First-principles data

With r2SCAN, we obtain for YAu2Ge (Cmcm) a density of states at the Fermi level with spin-orbit coupling of 0.37 per eV per atom. With r2SCAN+rVV10, we obtain for NH₄AgMoSe₄ (P1, no. 1) an electron mass 5° off the [11̄0] direction of 1.8 m₀, an electron effective mass at 6° from c* of 2.3 m₀ and an electron mass 6° off the [110] direction of 2.7 m₀. With r2SCAN+U, we obtain for FeLiP₃O₉ (P2₁2₁2₁, no. 19) a m_e*[010] of 28 m₀. With r2SCAN, we obtain for PtLaGe (Imm2, no. 44) a n(Ge 4s) per atom summed over filled states of 1.4, a germanium 4s band centre (filled states only, Fermi level at zero) of -8.82 eV, a n(Ge 4p) per atom summed over filled states of 2.8 and a germanium 4p band centre (filled states only, Fermi level at zero) of -3.07 eV. With r2SCAN+U, we obtain for TlCr2SnO8 (C2/m) a thallium 6s density of states at the Fermi energy per eV per thallium atom of 0.004, a thallium 6p density of states at the Fermi energy per eV per thallium atom of 0.056, a chromium 3d density of states at the Fermi energy per eV per chromium atom of 0.71, a tin 5s density of states at the Fermi energy per eV per tin atom of 0.015, a tin 5p density of states at the Fermi energy per eV per tin atom of 0.040 and an oxygen 2p density of states at the Fermi energy per eV per oxygen atom of 0.14. With r2SCAN+U, we obtain for Ac3Ni2ScO9 (P-3m1) a ρλ product along the least favorable axis of 291 ×10⁻¹⁶ Ω m² and a degree of spin polarization of the current of 100 %. Calculations on GaWNb₁₄ (P4/mmm, no. 123) with r2SCAN yield an absorption cross section per unit volume of a small sphere in water from 400 to 700 nm of 13 μm²/μm³ and an absorption cross section per unit volume of a small sphere in water from 700 to 1350 nm of 3.3 μm²/μm³. Calculations on Rb₂U₃O₂₀I₄ (P1̄, no. 2) with r2SCAN shifted to the HSE06 gap + spin-orbit coupling yield a long-wavelength refractive index of 1.89, a high-frequency relative permittivity of 3.58, a refractive index at a wavelength of 589 nm of 1.94, a long-wavelength birefringence of 0.147, a refractive-index anisotropy at 589 nm of 0.161 and an Abbe number of 27. Calculations on C₈H₈Ag₂N₆O₇S (Cc, no. 9) with r2SCAN+rVV10 yield a mean atoms-in-molecules (AIM) charge on Ag of 0.68 e, a mean atoms-in-molecules (AIM) charge on C of 0.55 e, a mean atoms-in-molecules (AIM) charge on O of -0.66 e, a mean atoms-in-molecules (AIM) charge on N of -0.56 e, a mean atoms-in-molecules (AIM) charge on H of 0.25 e and a mean atoms-in-molecules (AIM) charge on S of 0.24 e. Calculations on NaMn7O12 (Im-3) with r2SCAN+U yield a manganese 3d density of states at the Fermi energy per eV per manganese atom of 0.29 and an oxygen 2p density of states at the Fermi energy per eV per oxygen atom of 0.11. Calculations on Pd₂Sc₂Ca (P4/mbm, no. 127) with r2SCAN yield a ρλ product along the least favorable axis of 17.1 ×10⁻¹⁶ Ω m². Calculations on Sn₃Pd₂Ba₃ (Cmcm, no. 63) with r2SCAN yield an absorption cross section per unit volume of a small sphere in water from 400 to 700 nm of 20 μm²/μm³ and an absorption cross section per unit volume of a small sphere in water from 700 to 1350 nm of 7.0 μm²/μm³. With r2SCAN, we obtain for FeZrHfGe₂ (C2/m, no. 12) a n(Ge 4s) per atom summed over filled states of 1.3, a germanium 4s band centre (filled states only, Fermi level at zero) of -9.56 eV, a n(Ge 4p) per atom summed over filled states of 3.1 and a germanium 4p band centre (filled states only, Fermi level at zero) of -3.63 eV. With r2SCAN+U, we obtain for Na3PuCl8 (P2) a Pu–Cl nearest-neighbor distance of 2.61 Å, a minimum Cl–Cl interatomic distance of 2.67 Å and a Na–Cl nearest-neighbor distance of 2.72 Å. Calculations on C10H16CuIN4S2 (C2/c) with r2SCAN+rVV10 shifted to the HSE06 gap yield a long-wavelength refractive index of 1.81, a high-frequency relative permittivity of 3.28, a refractive index at a wavelength of 589 nm of 1.86, a long-wavelength birefringence of 0.286, a refractive-index anisotropy at 589 nm of 0.332 and an Abbe number of 21. Calculations on Pt₇Sc₄Si₂ (Pbam, no. 55) with r2SCAN yield a Bader volume averaged over Sc sites of 10.0 Å3, a Bader volume averaged over Pt sites of 21.5 Å3 and a Bader volume averaged over Si sites of 10.0 Å3.